Calculated properties

According to LDA, wurtzite GaAs (P6<sub>3</sub>mc) has a shear modulus (VRH average) of 45.23 GPa, an E<sub>VRH</sub> of 112.8 GPa, an energy difference ΔE with respect to the zincblende phase of 11.88 meV/atom, a ν (Hill average) of 0.247 and an empirically estimated Vickers hardness of 6.830 GPa. In the lab, GaAs (F-43m) shows a Young's modulus of 117 GPa and a Poisson's ratio of 0.24. In the lab, GaAs (phase not stated) shows a shear modulus of 46.6 GPa (isotropic average). In the lab, GaAs (sphalerite, F-43m) shows a Vickers hardness of 7.5 GPa (50 g load).

According to PBEsol, IrCoAl<sub>2</sub> (P4/mmm) (-2% axial strain in the [110] direction) has a mean transverse strain ε<sub>trans</sub> of 0.518 %.